Simulation summary

Formula & Space group & System & Functional & Remark & Result \\
\hline
4H-silicon carbide & - & P_Si-V_Si, 4H polytype, charge 0, spin 3/2, on the hexagonal site of Si and the quasi-cubic site of Si, about Cs symmetry, nucleus: C with 3 Si at 1.83 to 1.84 Å, with the most spin & PBEsol on HSE06 geometries & - & ¹³C Fermi contact term a 33.0 MHz; dipolar ¹³C hyperfine coupling constant T (A∥ = a_iso + 2T) 17.2 MHz; spin-up minus spin-down electron count in the atom's Voronoi cell 0.614 electrons \\
cubic diamond (carbon) & - & O_C-V_C, charge -1, spin 3/2, about Cs symmetry, nucleus: C with 4 C at 1.53 to 1.55 Å, 2.35 Å from the atom with the most spin & PBEsol on HSE06 geometries & the ground state is unsure & ¹³C Fermi contact term a 11.6 MHz; dipolar ¹³C hyperfine coupling constant T (A∥ = a_iso + 2T) 1.14 MHz; spin-up minus spin-down electron count in the atom's Voronoi cell 0.032 electrons \\
beta-silicon nitride & - & C_Si center, charge -3, spin 1/2, about C1 symmetry, nucleus: C with 2 N at 1.45 Å and 1 Si at 1.94 Å, part of the defect and with the most spin & r²SCAN on HSE06 geometries & this charge is never the stable one; in a test radical the isotropic part was over 25% off the all-electron value & ¹³C Fermi contact term a 262 MHz; dipolar ¹³C hyperfine coupling constant T (A∥ = a_iso + 2T) 78.6 MHz \\
Si (silicon) & - & C_Si-S_Si, charge +1, spin 1/2, about C3v symmetry, nucleus: C with 3 Si at 1.91 Å, part of the defect and with the most spin & HSE06 & sensitive to the k-mesh; rough, as it's sensitive to the k-mesh & ¹³C Fermi contact term a 75.7 MHz; dipolar ¹³C hyperfine coupling constant T (A∥ = a_iso + 2T) 52.3 MHz \\
alpha-quartz silica & No. 154 & C_O-H_i, charge 0, spin 1/2, about C1 symmetry, nucleus: C with 1 H at 1.08 Å and 2 Si at 1.80 Å, part of the defect and with the most spin & HSE06 & - & ¹³C Fermi contact term a 65.1 MHz; dipolar ¹³C hyperfine coupling constant T (A∥ = a_iso + 2T) 72.3 MHz; spin-up minus spin-down electron count in the atom's Voronoi cell 0.784 electrons; atomic s spin population ρs (PAW sphere) 0.023 electrons; Np↑ − Np↓ in the atom's PAW sphere 0.402 electrons \\